Simulation summary

r2SCAN with semicore states predicts that a Ga atom (bonded to 4 O at 1.80 to 1.90 Å) (the higher in coupling of 2 such) in amorphous InGaZnO$_{4}$ with a low mass density of 5.53 g cm⁻³ (defect-free, quenched sample 1) (remark: such values missed their lab check; a learned potential made the glass) has a nuclear quadrupole coupling constant C_Q of ⁷¹Ga of 22.4 MHz.
LAK on r2SCAN geometries predicts that a Ga atom (bonded to 4 O; 3.27 Å from the defect) at interstitial H (charge +1; as a hydroxyl; nearest metals Zn at 2.3 Å, Ga at 2.5 Å, In at 2.7 Å, Zn at 2.8 Å and Ga at 3.0 Å) in non-crystalline In–Ga–Zn oxide with [In]:[Ga]:[Zn] = 1:2:1 (remark: such values missed their lab check; a learned potential made the glass; includes a lasting rearrangement of the glass) has a nuclear quadrupole coupling constant C_Q of ⁷¹Ga of 16.0 MHz.